Compound & Symmetry & Functional & Result \\
\hline
TiTlNaCl$_6$ & P312 & r2SCAN+rVV10 & quadrupole coupling size (Cl) 18.2 MHz; highest NQR line (Cl) 9.15 MHz \\
NaKRbH$_3$ & P2$_1$/m & r2SCAN & quadrupole coupling size (K) 1.42 MHz; highest NQR line (K) 0.710 MHz; field gradient Vzz (Na) -0.25 ×10²¹ V/m²; field gradient's asymmetry (Na) 0.37; quadrupole coupling size (Na) 0.629 MHz; highest NQR line (Na) 0.322 MHz \\
SrCo2Ga2B & P4/mmm & r2SCAN & quadrupole coupling size (Co) 37.2 MHz; highest NQR line (Co) 7.68 MHz; field gradient Vzz (Ga) -0.04 ×10²¹ V/m²; field gradient's asymmetry (Ga) 0.00; quadrupole coupling size (Ga) 0.176 MHz; highest NQR line (Ga) 0.088 MHz \\
La$_8$As$_3$Te$_4$S & R$\bar{3}$m & r2SCAN+rVV10 & quadrupole coupling size (S) 0.449 MHz; highest NQR line (S) 0.224 MHz \\
CuIrLa$_2$ & P4/mmm & r2SCAN & quadrupole coupling size (Cu) 2.72 MHz; highest NQR line (Cu) 1.36 MHz \\
AgK$_2$RbBr$_4$ & Cmcm & r2SCAN+rVV10 & quadrupole coupling size (K) 1.02 MHz; highest NQR line (K) 0.511 MHz; field gradient Vzz (Ag) -1.08 ×10²¹ V/m²; field gradient's asymmetry (Ag) 0.10 \\
Ca$_2$K$_3$SbO$_6$ & C2/m & r2SCAN & quadrupole coupling size (Sb) 25.3 MHz; highest NQR line (Sb) 7.58 MHz \\
ZnScInSe3 & P21/m & r2SCAN+rVV10 & quadrupole coupling size (Sc) 4.64 MHz; highest NQR line (Sc) 0.993 MHz; field gradient Vzz (In) 3.78 ×10²¹ V/m²; field gradient's asymmetry (In) 0.52; quadrupole coupling size (In) 70.6 MHz; highest NQR line (In) 11.5 MHz \\